Calculated properties

Q: What does r2SCAN meta-GGA give for PtAuSn2 (space group P-3m1, No. 164)?
A: The formation energy from the elements is -0.36 eV per atom.

Q: What does DFT (PBEsol) give for In2PSb (space group R3m, No. 160)?
A: The cell parameter a is 4.376 angstrom and the lattice parameter c is 21.56 angstrom.

Task: estimate the optB88-vdW result for the (110) face of W3Mo4 (space group C2/m, No. 12) (4.3-Å-thick slab).
Answer: work function 4.61 eV

Task: estimate the DFT (PBEsol) result for a Li substitutional in 3C-Ag (Li doping level: 3.7%) (remark: doubtful).
Answer: density of electronic states g(E) within roughly 0.4 eV on either side of the Fermi level 0.274 states/eV per atom